Calculated properties

| Crystal | Case | Functional | Remark | Result |
|---|---|---|---|---|
| amorphous SiO2 film surface with an areal OH density of 4.1/nm² | reaction O-[C10H23Si]* + Ru(EtCp)2 → O-Ru(EtCp)* + [C10H23Si]EtCp (Ru(EtCp)2 = bis(ethylcyclopentadienyl)ruthenium) at a full inhibitor layer of (dimethylamino)dimethyl(octyl)silane (bound by SiMe2(nOct)(NMe2) + H* → SiC10H23* + C2H7N; 2.8 per nm²), 1.45 nm² periodic slab, gas held at 10 Pa | transition-state theory on optB88-vdW//r2SCAN+rVV10 | not checked against measurements; a structure isn't fully relaxed; from a constrained structure, not a true saddle; one patch of a glass that a learned potential made; the final products' energy is unknown; the slab has a lower form; with estimated vibrations | log₁₀ of the net reaction rate per surface site (s⁻¹) at 150 °C, side reactions ignored -55.9; log₁₀ of the net reaction rate per surface site (s⁻¹) at 250 °C, side reactions ignored -44.5; log₁₀ of the net reaction rate per surface site (s⁻¹) at 350 °C, side reactions ignored -37.8 |
| hydroxylated monoclinic HfO2(-111), with 2.3 terminal OH and 2.3 bridging OH per nm² | reaction Hf(NEtMe)4 → Hf(NEtMe)3* + NEtMe* (with further changes of bonds; Hf(NEtMe)4 = tetrakis(ethylmethylamido)hafnium), 1.31 nm² cell, gas at 10 Pa | transition-state theory on optB88-vdW//r2SCAN+rVV10 | r2SCAN+rVV10 missed its lab check on sticking probabilities; crowded by its periodic images; with estimated vibrations | common logarithm of the forward reaction rate coefficient (per second, from the adsorbed state) at 250 °C 6.1 |
| bare TiN(100) slab | Mo(CO)6 adsorbed on a full inhibitor layer of bis(dimethylamino)dimethylsilane (bound by SiMe2(NMe2)2 → SiC4H12N* + C2H6N*; 1.1 per nm²), 1.78 nm² periodic slab, gas held at 10 Pa | transition-state theory on rev-vdW-DF2//r2SCAN+rVV10 | not checked against measurements; with estimated vibrations | log10 θ_eq of the intact molecule at 250 °C, neglecting reactions -11.8 |
| clean Mo(110) surface | MoO2Br2 adsorbed on a full inhibitor layer of butanethiol (bound by BuSH → C4H9S* + ½ H2; 5.9 per nm²), 1.54 nm² periodic slab, gas held at 10 Pa | transition-state theory on optB88-vdW//r2SCAN+rVV10 | not checked against measurements; it binds more strongly between the inhibitors; rates may be too high at low temperature; the adsorbed precursor is ionized, so this holds only at about one per cell; with estimated vibrations | log10 θ_eq of the intact molecule at 400 °C, neglecting reactions -7.8 |
| clean Cu(111) surface | H2 adsorbed on a full inhibitor layer of thiophene (bound by thiophene → C4H3S* + ½ H2; 4.7 per nm²), 1.48 nm² periodic slab, gas held at 10 Pa | transition-state theory on r2SCAN+rVV10 | this method missed its lab check on layers' densities and losses | log10 θ_eq of the intact molecule at 250 °C, neglecting reactions -7.5 |
| clean W(110) surface | reaction WOCl4 → WOCl3* + Cl* at a full inhibitor layer of aniline (bound by aniline → C6H6N* + ½ H2; 2.7 per nm²), 1.48 nm² periodic slab, gas held at 10 Pa | transition-state theory on rev-vdW-DF2//r2SCAN+rVV10 | not checked against measurements; each molecule is taken to wait as the bound ion; from a constrained structure, not a true saddle; the adsorbed precursor is ionized, so this holds only at about one per cell; with estimated vibrations | Arrhenius activation energy referenced to the adsorbed state at 400 °C 0.46 eV; common logarithm of the forward reaction rate coefficient (per second, from the adsorbed state) at 400 °C 8.8; lg(r_f / s⁻¹) per site, reverse reaction excluded, T = 400 °C 4.0 |
| clean Ru(0001) surface | reaction C3H7O* + H2 → iPrOH + H* at a full inhibitor layer of isopropanol (bound by iPrOH → C3H7O* + ½ H2; 3.8 per nm²), simulation cell cross-section 1.57 nm² | optB88-vdW//r2SCAN+rVV10 | r2SCAN+rVV10 missed its lab check on layers' densities and losses; a lower path may exist; the adsorbed molecule has a nearly broken bond | activation energy from the adsorbed state 0.53 eV |
| clean amorphous Al2O3 | reaction HfCl4 → HfCl3* + Cl* at a full inhibitor layer of aniline (bound by aniline → C6H6N* + H*; 2.7 per nm²), less one molecule per cell,, simulation cell cross-section 1.11 nm² | rev-vdW-DF2//r2SCAN+rVV10 | not checked against measurements; one patch of a glass that a learned potential made | transition-state energy relative to the separated reactants -0.58 eV; activation energy from the adsorbed state 0.96 eV; TS energy on the inhibited surface relative to that on the uninhibited surface, each at its best site 1.69 eV; reaction energy from the separated reactants to the adsorbed products -1.45 eV |
| OH-covered wurtzite CoO(0001) (5.7 bridging OH/nm²) as a model for the native oxide on Co | reaction C3H9Si* + H2 → C3H10Si + H* at a full inhibitor layer of (dimethylamino)trimethylsilane (bound by SiMe3(NMe2) + H* → SiC3H9* + C2H7N; 2.8 per nm²), simulation cell cross-section 1.40 nm² | optB88-vdW//r2SCAN+rVV10 | r2SCAN+rVV10 missed its lab check on layers' densities and losses; this method nearly closes the oxide's gap | transition-state energy relative to the separated reactants 1.39 eV; largest barrier from a minimum on the path itself 1.24 eV; reaction energy from the separated reactants to the adsorbed products 0.93 eV; reaction energy to the fully separated products, referenced to the separated reactants 1.78 eV; byproduct desorption energy, E_des 0.85 eV |
| β-Si3N4(0001) with 6.0 OH and 6.0 NH per nm² | reaction Mo(PhEt)2 → Mo(PhEt)* + PhEt (Mo(PhEt)2 = bis(ethylbenzene)molybdenum), 1.50 nm² cell | ωB97M-V//r2SCAN+rVV10 | r2SCAN+rVV10 missed its lab check on barriers; a higher saddle may lie on the way; a lower path may exist; the slab has a lower form | activation energy from the adsorbed state 2.41 eV; transition-state energy relative to the separated reactants 1.38 eV |